DFT results

Task: estimate the HSE06 + transition-state theory with a kT/h prefactor result for a Ge dangling bond backed by two O and one Ge near the GeO₂/Ge(001) interface (model 2) (1.1 Å into the amorphous GeO2 from interface 1, total charge 0, reaction: Ge-H → H in one of that atom's back bonds) (remark: one path at one site in one model; the bonds that change differ from those named; not checked against measurements).
Answer: log10(kf/s⁻¹) with zero-point energy correction at 125 °C -9.5, log10(kf/s⁻¹) with zero-point energy correction at 400 °C -0.1, log10 of the ZPE-corrected reverse rate constant in s⁻¹ at 125 °C 0.2 and log10 of the ZPE-corrected reverse rate constant in s⁻¹ at 400 °C 5.6

Task: estimate the RPBE + transition-state theory with a kT/h prefactor result for a near-interface Si dangling bond with two Si and one Ge back-bonds in the HfO₂/SiO₂/Si-strained Si₀.₇₅Ge₀.₂₅(001) stack (0.4 Å into the Si0.75Ge0.25 from interface 1, the upper (001) face of Si0.75Ge0.25 against SiO2, total charge 0, reaction: Si-H + H2O → Si-OH + H2) (remark: one path at one site in one model; more than one step, with one saddle converged; not checked against measurements).
Answer: log10(kf/s⁻¹) with zero-point energy correction at 125 °C -19.6 and log10(kf/s⁻¹) with zero-point energy correction at 400 °C -6.1

Q: What does HISS + transition-state theory with a kT/h prefactor give for a Si dangling bond (backed by three C) near the interface of SiO2 on 4H-SiC(11-20) (0.8 Å into the 4H-SiC from interface 1, total charge 0, reaction: Si-H + H2O → Si-OH + H2) (remark: one path at one site in one model; more than one step, with one saddle converged; the reactants have a lower arrangement; not checked against measurements)?
A: The log10(kf/s⁻¹) with zero-point energy correction at 125 °C is -7.4 and the log10(kf/s⁻¹) with zero-point energy correction at 400 °C is 1.1.

Task: estimate the RPBE + transition-state theory with a kT/h prefactor result for a regular Al-O bond near the interface of Al2O3 on As-terminated In0.5Ga0.5As(001) (1.7 Å into the amorphous Al2O3 from interface 1, the upper As-terminated (001) face of In0.5Ga0.5As against Al2O3, total charge 0, reaction: Al-O + H2 → Al-H + H-O) (remark: one path at one site in one model; may include a change elsewhere in the stack; not checked against measurements).
Answer: log10(kf/s⁻¹) with zero-point energy correction at 125 °C 2.5, log10(kf/s⁻¹) with zero-point energy correction at 400 °C 7.0, log10 of the ZPE-corrected reverse rate constant in s⁻¹ at 125 °C -1.9 and log10 of the ZPE-corrected reverse rate constant in s⁻¹ at 400 °C 4.4

Q: What does RPBE + transition-state theory with a kT/h prefactor give for an O vacancy near the interface of SiO2 on Si(001) (model 3) (0.1 Å into the amorphous SiO2 from interface 1, total charge 0, reaction: Si-Si + NH3 → Si-NH2 + H-Si) (remark: one path at one site in one model; the bonds that change differ from those named; not checked against measurements)?
A: The log10(kf/s⁻¹) with zero-point energy correction at 125 °C is -10.4, the log10(kf/s⁻¹) with zero-point energy correction at 400 °C is -0.7, the log10 of the ZPE-corrected reverse rate constant in s⁻¹ at 125 °C is -12.7 and the log10 of the ZPE-corrected reverse rate constant in s⁻¹ at 400 °C is -2.0.

Q: What does HISS + transition-state theory with a kT/h prefactor give for an S vacancy near the interface of a-HfO₂ on ML WS₂ (1.5 Å into the monolayer WS2 from interface 2, total charge +1, reaction: H in the S vacancy → the vacancy + H on a nearby anion) (remark: one path at one site in one model; not checked against measurements)?
A: The log10(kf/s⁻¹) with zero-point energy correction at 125 °C is -12.0 and the log10(kf/s⁻¹) with zero-point energy correction at 400 °C is -1.6.

Q: What does HSE06 + transition-state theory with a kT/h prefactor give for a Ge DB (Ge_2Si back-bonded) near SiO₂/relaxed Si₀.₂₅Ge₀.₇₅(001) (0.5 Å into the Si0.25Ge0.75 from interface 2, total charge 0, reaction: Ge-H → bare Ge + H on a nearby anion) (remark: one path at one site in one model; this method missed its lab check)?
A: The log10(kf/s⁻¹) with zero-point energy correction at 125 °C is -20.1, the log10(kf/s⁻¹) with zero-point energy correction at 400 °C is -6.4, the log10 of the ZPE-corrected reverse rate constant in s⁻¹ at 125 °C is 3.4 and the log10 of the ZPE-corrected reverse rate constant in s⁻¹ at 400 °C is 7.5.

Q: What does r²SCAN + transition-state theory with a kT/h prefactor give for a Ge DB backed by three Ge atoms near the Ge(001)/Al₂O₃ interface (0.6 Å into the Ge from interface 2, the lower (001) face of Ge against Al2O3, total charge 0, reaction: among the atoms of Ge• + HCl, a step that breaks O-Al, Al-Cl, O-H and Al-Cl and forms Ge-Cl, Ge-H and Al-O) (remark: one path at one site in one model; a more direct path may be much lower; more than one step, with one saddle converged; not checked against measurements)?
A: The log10(kf/s⁻¹) with zero-point energy correction at 125 °C is -20.3, the log10(kf/s⁻¹) with zero-point energy correction at 400 °C is -6.5, the log10 of the ZPE-corrected reverse rate constant in s⁻¹ at 125 °C is 4.0 and the log10 of the ZPE-corrected reverse rate constant in s⁻¹ at 400 °C is 7.9.

Q: What does HSE06 + transition-state theory with a kT/h prefactor give for Si DB with Si_2O backbonding near the Al₂O₃/Si(001) interface (0.6 Å into the Si from interface 2, the lower (001) face of Si against Al2O3, total charge 0, reaction: Si-H + H2O → Si-OH + H2) (remark: one path at one site in one model; not checked against measurements)?
A: The log10(kf/s⁻¹) with zero-point energy correction at 125 °C is -3.9, the log10(kf/s⁻¹) with zero-point energy correction at 400 °C is 3.2, the log10 of the ZPE-corrected reverse rate constant in s⁻¹ at 125 °C is -8.5 and the log10 of the ZPE-corrected reverse rate constant in s⁻¹ at 400 °C is 0.4.

Q: What does HSE06 + transition-state theory with a kT/h prefactor give for a N3≡Ga• dangling bond near the HfO₂/GaN(0001) interface (0.7 Å into the GaN from interface 1, the Ga face, (0001), of GaN against HfO2, total charge 0, reaction: Ga-H → bare Ga + H on a nearby anion) (remark: one path at one site in one model; not checked against measurements)?
A: The log10(kf/s⁻¹) with zero-point energy correction at 125 °C is -14.0 and the log10(kf/s⁻¹) with zero-point energy correction at 400 °C is -2.8.

Task: estimate the HSE06 + transition-state theory with a kT/h prefactor result for a regular Si-O bond near the interface of monoclinic HfO2(001) on amorphous SiO2 (0.6 Å into the amorphous SiO2 from interface 2, total charge 0, reaction: Si-O + H2 → Si-H + H-O) (remark: one path at one site in one model; the bonds that change differ from those named; not checked against measurements).
Answer: log10(kf/s⁻¹) with zero-point energy correction at 125 °C -26.9, log10(kf/s⁻¹) with zero-point energy correction at 400 °C -10.4, log10 of the ZPE-corrected reverse rate constant in s⁻¹ at 125 °C 1.9 and log10 of the ZPE-corrected reverse rate constant in s⁻¹ at 400 °C 6.6

Q: What does RPBE + transition-state theory with a kT/h prefactor give for a dangling bond on Si back-bonded to one Ge, one O and one Si near the interface between SiO₂ and Si₀.₅Ge₀.₅(001) strained to the Si lattice (0.7 Å into the Si0.5Ge0.5 from interface 2, total charge 0, reaction: Si-H → H in one of that atom's back bonds) (remark: one path at one site in one model; the same calculation in HSE06 missed its lab check)?
A: The log10(kf/s⁻¹) with zero-point energy correction at 125 °C is -8.0 and the log10(kf/s⁻¹) with zero-point energy correction at 400 °C is 0.8.